[r²SCAN] tetragonal TaCoNiGa (space group P4/nmm): D(E) averaged from about 0.4 eV below to about 0.4 eV above E_F = 0.463 states/eV per atom, spin polarization near the Fermi level = -19.14 %, largest local magnetic moment (spin contribution) = 1.176 μ_B
[HSE12] cubic K4Ta3NbO12 (space group Im-3m), (111) plane strained biaxially by +2%: calculated lowest direct band-gap energy E_dir = 3.622 eV
[PET-OMAD-S (machine-learned potential)] NiAl3 (space group Pmmm): frequency of the lowest Γ-point optical mode (negative values denote imaginary frequencies) = 156.8 cm-1
[MACE-MPA-0 (machine-learned potential)] orthorhombic Hf2TaFe4Ge4 (space group Immm): mean atomic volume = 14.7 Å³/atom
[r²SCAN] orthorhombic Rh3Cu2Ag2 (space group Cmcm): mean atomic volume = 14.2 Å³/atom
[HSE06] monoclinic VNiSi3 (space group P2/m), at the lattice parameters of HfNiSi3: calculated energy gap = 0.00 eV
[MACE-MPA-0 (machine-learned potential)] Fe6GaGe2 (space group P-62m): formation energy = -0.05 eV per atom
[r²SCAN] tetragonal YLuBi (space group P4/nmm): D(E) averaged from about 0.2 eV below to about 0.2 eV above E_F = 0.750 states/eV per atom